Computed values

| crystal | space group | method | compression modulus [GPa] | experiment |
|---|---|---|---|---|
| Cd4HgS5 | Cm | MACE-MPA-0+D3(BJ) (machine-learned potential) | 57 | - |
| As1 Ga2 In3 N6 | P3m1 | PET-OMAD-S (machine-learned potential) | 136 | - |
| beta-Co | - | PW91 | 230 | bulk modulus 187 GPa (fcc) |
| Ag1 O8 Ta3 | Pmmn | SevenNet-l3i5 (machine-learned potential) | 68 | - |